{"formula": "VFeO3", "sg": "R3", "xc": "PBEsol", "remark": "doubtful: it includes the strain energy of another functional's geometry", "formation energy from the elements [eV/atom]": -1.84}
{"formula": "ordered Cd₀.₇₅Zn₀.₂₅Te", "sg": "Cmmm", "xc": "r2SCAN", "formation energy from the elements [eV/atom]": -0.35}
{"formula": "LuTaO4", "sg": "P-4m2", "xc": "RPBE", "formation energy from the elements [eV/atom]": -2.91}
{"formula": "Ge1 Pt6 Si2", "sg": "P6̄", "xc": "PET-OMat-S (machine-learned potential)", "formation energy from the elements [eV/atom]": -0.54}
{"formula": "Co1 Fe1 Pt2", "sg": "P4/mmm", "xc": "PBEsol", "formation energy from the elements [eV/atom]": -0.17}
{"formula": "SnGeO2", "sg": "Cm", "xc": "SevenNet-0 (machine-learned potential)", "remark": "doubtful: it includes the strain energy of another functional's geometry", "formation energy from the elements [eV/atom]": -1.14}
{"formula": "Mn2TeSe", "sg": "P3m1", "xc": "MACE-MPA-0 (machine-learned potential)", "formation energy from the elements [eV/atom]": -0.26}
{"formula": "Fe3 Na1 O6 Sr2", "sg": "Fmmm", "xc": "PBE+U", "formation energy from the elements [eV/atom]": -1.99}
{"formula": "Ge1 Hf1 Mg2 O6", "sg": "R3", "xc": "PBE", "formation energy from the elements [eV/atom]": -2.64}
{"formula": "C1 Nb2 O1", "sg": "P3m1", "xc": "PBE", "formation energy from the elements [eV/atom]": -0.85}
{"formula": "Ge2 Mg1 O5 Sn1", "sg": "P3m1", "xc": "rev-vdW-DF2", "formation energy from the elements [eV/atom]": -1.52}
{"formula": "In1 Li1 Se2", "sg": "P4̄m2", "xc": "LDA", "formation energy from the elements [eV/atom]": -0.87}
{"formula": "Al4 Ga3 P7", "sg": "R3m", "case": "R3m atomic arrangement with 29% mixed pairs", "xc": "revPBE+D3(BJ)", "remark": "doubtful: it includes the strain energy of another functional's geometry", "formation energy from the elements [eV/atom]": -0.49}
{"formula": "Sr3Ru2NiO9", "sg": "Cmcm", "xc": "PBE+U", "formation energy from the elements [eV/atom]": -2.21}
{"formula": "ordered Sn₀.₅Ge₀.₁₂₅Si₀.₃₇₅", "sg": "R3m", "xc": "r2SCAN", "remark": "doubtful: it includes the strain energy of another functional's geometry", "formation energy from the elements [eV/atom]": 0.20}
{"formula": "GeHf2N4", "sg": "P21/m", "xc": "PBE", "formation energy from the elements [eV/atom]": -1.10}
{"formula": "t-HfO₂", "xc": "PBE", "formation energy from the elements [eV/atom]": -3.44, "lab value": "HfO2 (phase not stated): formation enthalpy = -1094 kJ/mol, or -3.78 eV/atom"}
{"formula": "Ge2 O6 Sn3 Zn1", "sg": "P4mm", "xc": "rev-vdW-DF2", "formation energy from the elements [eV/atom]": -1.30}
{"formula": "Co1 Ni1 Si4", "sg": "P4/mmm", "xc": "PBEsol", "remark": "doubtful: it includes the strain energy of another functional's geometry", "formation energy from the elements [eV/atom]": -0.55}
{"formula": "Co3 Ir1 Si4", "sg": "R3", "xc": "rVV10", "formation energy from the elements [eV/atom]": -0.46}
{"formula": "Mo3Sb2", "sg": "R-3m", "xc": "MACE-MPA-0 (machine-learned potential)", "formation energy from the elements [eV/atom]": 0.16}
{"formula": "Co2 Rh1 Ru1", "sg": "Cm", "xc": "TPSS", "remark": "doubtful: it includes the strain energy of another functional's geometry", "formation energy from the elements [eV/atom]": 0.11}
{"formula": "As1 Bi1 Mn1 Ti1", "sg": "P3m1", "xc": "PBE", "formation energy from the elements [eV/atom]": -0.22}
{"formula": "As1 Zr1", "sg": "F4̄3m", "xc": "revPBE", "formation energy from the elements [eV/atom]": -0.47}